When ordered CuGa1.5Al1.5Te0.5S4.5 (space group P1, No. 1) is calculated with HSE06 hybrid DFT, the computed bandgap energy is 2.67 eV.
When ZnTe (space group P63mc) is calculated with r2SCAN+rVV10, the formation energy per atom is -0.53 eV per atom. In experiments on ZnTe (F-43m), the formation enthalpy is -117.6 kJ/mol.
When Mg6Pd5HfBr36 (space group P321, No. 150) is calculated with r2SCAN meta-GGA, the G-modulus is 6 GPa and the Young's modulus (Y) is 16 GPa.
When Sr4Al2Sb2Se3 (space group R-3m) is calculated with r2SCAN meta-GGA, the compression modulus is 46 GPa.
When Hf3NbSi4As4 (space group Pmma) is calculated with r2SCAN meta-GGA, the volumetric mass density is 8.33 g/cm^3, the decomposition energy (negative if stable) is 17 meV atom⁻¹, the cohesive energy is 5.36 eV per atom and the total DOS at the Fermi energy is 0.28 per eV per atom.
When NbIr8 (space group I4/mmm) is calculated with r2SCAN meta-GGA, the net spin moment is 0.00 Bohr magnetons per atom.
When the (010) WNiPd surface (space group Pmmn, No. 59) (spin-restricted) is calculated with r2SCAN meta-GGA, the workfunction is 5.11 eV.
When Ti2Sb2O (space group I4/mmm, No. 139) is calculated with r2SCAN meta-GGA, the G-modulus is 16 GPa and the Young's modulus (Y) is 42 GPa.